Computed values

When substitutional carbon (C_O) with additional hydrogen near the a-Al2O3/a-InGaZnO4 heterointerface (d_int = 6.9 Å (in a-InGaZnO4, from interface #1)) is calculated with DFT-r2SCAN (remark: one site in one model; one charge is only metastable; includes a wider rearrangement of the stack; an unsure charge correction; its depth differs with its charge; the same calculation in HSE06 missed its lab check), the transition level above valence band of amorphous InGaZnO4 (+5/+4) is 3.41 eV.

When a germanium substitutional on silicon adjacent to a germanium substitutional on silicon in β-Si3N4 (μ_tot(q = 0) = 0 μB, μ_tot(q = -1) = 1 μB) is calculated with DFT-HSE06 (remark: one charge is never the lowest (negative U); the pair isn't bound at some charges; such energies were too low in their lab check), the vertical photoionization energy (electron release from charge -1) is 1.93 eV and the vertical emission energy if radiative (hole capture at charge -1) is 3.83 eV.